- Ba$_{2}$La$_{2}$O$_{5}$ in Pnma: DFT-HSE06 calculated lowest direct bandgap 3.96 eV
- Sc$_{3}$Cu$_{4}$Ge$_{4}$(011) slab in Immm: DFT-r2SCAN work function Φ 4.2 eV
- Fe3InGe2 in P6/mmm, (10-10) surface: DFT-r2SCAN work function Φ 4.4 eV
- V$_{6}$AuAl(210) slab in Pm-3: DFT-r2SCAN surface energy per unit area 2.3 J/m^2
- U2NiC2 in I4/mmm: DFT-r2SCAN magnetic moment per atom 0.0 μ_B/atom
- Zn$_{2}$SiS$_{4}$(103) slab in I-4: r²SCAN+rVV10 (remark: may be polar) surface energy per unit area 0.8 J/m^2
- Tl$_{2}$PbO$_{4}$ in Pnma: DFT-HSE06 magnetic moment per atom 0.0 μ_B/atom
- La3RhSb in Pnma: r²SCAN+rVV10 calculated density 7.08 g/cm³, formation energy ΔE$_{cp}$ relative to the most competing phases 0 meV per atom, atomisation energy per atom 5.25 eV atom⁻¹, density of states at the Fermi level 0.81 per eV per atom
- Zn$_{35}$CrO$_{36}$ in P3m1: DFT-HSE06 calculated bandgap energy 0.0 eV
- LiScSi$_{2}$O$_{6}$ pyroxene in C2/c, neutral $\mathrm{V_{O}}$: DFT-r2SCAN ΔM$_{tot}$ per vacancy 0.00 μ_B
- Ca$_{2}$Zr$_{3}$O$_{8}$ in C2/m: an optimally tuned hybrid (PBE-based) tuned short-range exact-exchange mixing parameter 26.2 %, spread of the Wannier function used for tuning 1.12 Å²
- AgAsSe2 in R-3m, (11-23) surface: DFT-r2SCAN (remark: perhaps lowered by a distortion) surface energy per unit area 0.3 J/m^2
- NdSbSe in Pnma: DFT-r2SCAN calculated density 7.03 g/cm³, formation energy ΔE$_{cp}$ relative to the most competing phases -76 meV per atom, density of states at the Fermi level 0.02 per eV per atom
- NbPSe(010) slab in Immm: the study of adsorption in HSE06+D4 (starting from r²SCAN's structures) H* adsorption energy ΔE$_{ads}$ (hybrid DFT, HSE06+D4) -0.43 eV
- ThMgAu$_{2}$ in Fm-3m: DFT-r2SCAN magnetic moment per atom 0.0 μ_B/atom
- Ni$_{2}$TiO$_{4}$(310) slab in Fd-3m: r²SCAN+U surface energy per unit area 1.9 J/m^2
- In$_{3}$AlSb$_{4}$ in P-43m: r²SCAN+rVV10 V/N 33 Å^3/atom
- Ca2Rh3Si in R-3m, (10-11) surface: DFT-r2SCAN surface energy per unit area 1.3 J/m^2
- Sr3MnTi2O9 in P4/mmm: DFT-r2SCAN bulk modulus 190 GPa
- CrNbI$_{6}$ in P-31m: DFT-r2SCAN (remark: the magnetic order is undecided) magnetic moment per atom 0.0 μ_B/atom
- Ta$_{2}$Cr$_{2}$C$_{3}$ in R-3m: DFT-r2SCAN highest magnetic moment on any atom 1.99 μ_B, saturation magnetisation μ_0M_s 0.00 T, magnitude of the spin polarisation P at the Fermi energy 0.00 %, energy advantage of parallel spin alignment over the best alternative arrangement -129 meV per magnetic atom
- AgAlO2 in P63/mmc: r²SCAN+rVV10 splitting between the lowest and next conduction bands at the conduction band minimum 1.70 eV, minimum splitting between the top two valence bands near the VBM 0.00 eV, m$_{h}$* along the lightest direction 2.54 mₑ, hole effective mass in the heaviest direction 2.60 mₑ, splitting between the spin-up and spin-down valence band maxima 0.00 eV, vertical energy spacing from the valence band edge to the next band below 0.31 eV
- Bi$_{2}$Os$_{2}$O$_{7}$ in Fd-3m: DFT-PBEsol shear modulus 93 GPa, E 241 GPa
- C4N6 in Cmce: DFT-HSE06 calculated lowest direct bandgap 3.10 eV